{"compound": "CrMo3Ti2C6", "space_group": "P3m1, trigonal", "method": "r²SCAN", "net magnetic moment μ [μB/atom]": 0.0}
{"compound": "NbCo2Bi3O9", "space_group": "P21/c, monoclinic", "method": "r²SCAN+U", "net magnetic moment μ [μB/atom]": 0.0}
{"compound": "Ti2VO6", "space_group": "P42/mnm", "method": "r²SCAN+U", "net magnetic moment μ [μB/atom]": 0.0}
{"compound": "Mg2CdCl6", "space_group": "P-31m", "method": "HSE06+D3", "net magnetic moment μ [μB/atom]": 0.0}
{"compound": "NaYMg2S4", "space_group": "P-3m1", "method": "r²SCAN", "net magnetic moment μ [μB/atom]": 0.0}
{"compound": "Sc6N7", "space_group": "P-3m1, trigonal", "method": "r²SCAN", "net magnetic moment μ [μB/atom]": 0.0}
{"compound": "PbCa4Te5", "space_group": "R-3m, rhombohedral", "method": "r²SCAN+rVV10", "net magnetic moment μ [μB/atom]": 0.0}
{"compound": "Al5SiAs4", "space_group": "R3m, rhombohedral", "method": "r²SCAN", "net magnetic moment μ [μB/atom]": 0.0}